Formula & Symmetry & Case & Functional & Remark & Result \\
\hline
tetragonal TiGeSb & P4/nmm & r2SCAN structure & PBEsol & - & product ρλ of resistivity and mean free path (constant mean free path, along a) 12.7 ×10⁻¹⁶ Ω m²; product ρλ of resistivity and mean free path (constant mean free path, along c) 47.8 ×10⁻¹⁶ Ω m²; product ρλ of resistivity and mean free path (constant mean free path, from the conductivity's mean over directions) 16.9 ×10⁻¹⁶ Ω m² \\
bare NiAl (110) substrate & - & C atom (bonded to 3 H and Si; one of 3 alike) of intact adsorbed SiHMe3, coverage 1.08 per nm² & PBEsol ΔSCF on r²SCAN+rVV10 geometries & its lab check passed, but had no case like this; the hole is probably overscreened in this small cell & core-level C 1s binding energy (from the Fermi level, calibrated to one measured line) 284.45 eV \\
an N dangling bond (backed by three Ga) near the interface of Si3N4 on the polar faces of GaN & - & 0.8 Å into the GaN from interface 2, the N face, (000-1), of GaN against Si3N4, total charge 0, reaction: N-H + H′2 → N-H′ + HH′ & HSE06 + transition-state theory with a kT/h prefactor & one path at one site in one model; an end point may not be fully relaxed; more than one step, with one saddle converged; not checked against measurements & log10 of the zero-point-corrected reverse rate per second (at 125 °C) 4.0; log10 of the zero-point-corrected reverse rate per second (at 400 °C) 7.8 \\
TiO$_2$ with an amorphous structure & - & one H2 molecule & r²SCAN on r²SCAN+rVV10 geometries & not checked against measurements; a learned potential made the glass; for the intact gas, which may also react with the glass; in some cells a lower path may be missing & barrier to permeation (highest point of the easiest path through the glass, relative to the free gas, median over 5 cells) 1.57 eV; barrier to diffusion (highest point of the easiest path through the glass, relative to the lowest site, median over 5 cells) 1.30 eV \\
gas-phase electron-impact dissociative ionization e + TiOCl → TiO⁺ + Cl + 2e & - & - & PBE0-D3(BJ)//ωB97X-D3(BJ) & not checked against measurements & thermochemical threshold energy at 0 K 11.48 eV \\
F⁻-induced Ge–Si bond scission in the SiGe model cluster GeH(GeH$_3$)$_2$-SiH$_3$ in water & - & 3 further explicit waters, etchant at 1 mol/L, direct path with no adduct & ωB97M-V/C-PCM//B3LYP-D4 & this method missed its lab check; no saddle was found, so a constrained structure stands in for it & Gibbs energy of the first transition state relative to the separated reactants (Ge-F forms and Ge-Si breaks, 25 °C) 171.8 kJ/mol; Gibbs energy of the second transition state relative to the separated reactants (Ge-O forms, 25 °C) 179.8 kJ/mol \\
initially clean Si(100)-p(2×2) with buckled dimers after adsorption of 3.4 HBr molecules per nm² & - & 1.18 nm² cell & RPBE//r²SCAN+rVV10 & r2SCAN+rVV10 missed its lab check on level shifts & shift of the vacuum level from the unmodified surface (against the potential deep in the slab) 0.27 eV \\
beta-Ga2O3 & C2/m & Fe on Ga's site, on the Ga site with 6 O neighbours at a mean 2.00 Å, net spin 5 μB at charge 0 and 4 μB at charge -1 & r2SCAN & one charge would lose its carrier to a band; the host also self-traps holes; this level is far from its measurements; such values missed their lab check & emission width at 0 K (hole capture at charge -1) 0.53 eV \\
methyl-terminated amorphous SiO$_2$ (model SiOCH, 2.8 Si-CH$_3$ nm⁻² and 1.4 OH nm⁻²) with WF$_6$ chemisorbed via O-H* + WF$_6$ → O-WF$_5$* + HF & - & H2 adsorbed, 1.45 nm² cell, gas at 10 Pa & transition-state theory on optB88-vdW//r²SCAN+rVV10 & not checked against measurements; one patch of a glass that a learned potential made; the slab may have a lower form & log10 of the equilibrium fractional coverage by the intact molecule, ignoring reactions (250 °C) -6.7 \\
bare ruthenium(0001) versus amorphous Ta$_2$O$_5$, OH coverage 4.7 nm⁻² & - & initial uptake of bis(ethylcyclopentadienyl)ruthenium after the inhibitor acetylacetone (enol) (100 Pa; a full layer wherever it stays), precursor at 10 Pa & transition-state theory on optB88-vdW//r²SCAN+rVV10 (no better than guessing on published processes) & r2SCAN+rVV10 missed its lab check on sticking probabilities; first steps on ideal surfaces, not a film's selectivity; one patch of a glass that a learned potential made; the slab has a lower form; this approach missed its lab check on selectivity; uptake on Ru(0001) is rough & log10 of the uptake rate on Ru(0001) over that on Ta2O5 (150 °C) 11.7 \\
4H-SiC & P63mc & O on C's site next to a vacancy of Si, in its lowest form at each charge & DD-r²SCAN & not checked against measurements & relaxation volume (charge +1, Fermi level at the valence band top) 0.4 Å³; relaxation volume (charge +1, Fermi level at the conduction band bottom) 0.9 Å³; slope of the formation energy with tensile biaxial strain in the (001) plane (charge +1, Fermi level at the valence band top) -73 meV/%; slope of the formation energy with tensile strain under uniaxial stress along [100] (charge +1, Fermi level at the valence band top, minimum over orientations) -59 meV/%; slope of the formation energy with tensile strain under uniaxial stress along [100] (charge +1, Fermi level at the valence band top, maximum over orientations) 31 meV/% \\
a-SiOₓ (x = 1.5, Si$_{44}$O$_{66}$ model) & - & reaction Si-Si + HF → Si-F + H-Si of one molecule with one Si-Si bond, at one 2.34 Å bond picked as typical, with the attacked Si bonded to 2 O and 2 Si, and the leaving Si to 4 Si at angles of 96°, 97° and 104° to the bond & PBE0-D3(BJ) on r²SCAN+rVV10 geometries & the glass is a bond-switching model & calculated gap of the cell at Γ (before the molecule comes) 5.01 eV; calculated gap of the cell at Γ (with the molecule beside it, before it reacts) 4.95 eV; calculated gap of the cell at Γ (at the transition state) 4.15 eV; calculated gap of the cell at Γ (in the product) 5.02 eV \\
(N$_2$)_i in low-density a-InGaZnO$_4$ (ρ = 5.24 g cm⁻³) & - & charge 0, as an N2 molecule, with N bonded to no metal, and N bonded to no metal & r2SCAN & a learned potential made the glass & N-N bond length 1.094 Å; highest harmonic wavenumber of the defect's atoms, with the host held 2401 cm-1; mean Bader charge of that N -0.03 e \\
cubic gallium arsenide (GaAs) & F$\bar{4}$3m & shear displacement of 1/2[1$\bar{1}$0] across the (111) slip plane, in the shuffle set, under 3% compressive strain along the plane's normal, counting the work against that constant stress & r2SCAN & - & slip vector length 4.008 Å \\
gas-phase dissociation GeHMe⁻ → GeH + CH3⁻ & - & - & ωB97M-V//ωB97X-D3(BJ) & not checked against measurements & dissociation energy at 0 K 3.34 eV \\
step in which adsorbed (CH$_3$)$_3$CNH$_2$ and adsorbed O react to give adsorbed (CH$_3$)$_3$CNH and adsorbed OH on Mo(110) & - & - & r²SCAN+rVV10//rev-vdW-DF2 & the same calculation in rev-vdW-DF2 missed its lab check; a lower minimum lies just before the saddle & activation barrier from the separately adsorbed reactants 0.93 eV \\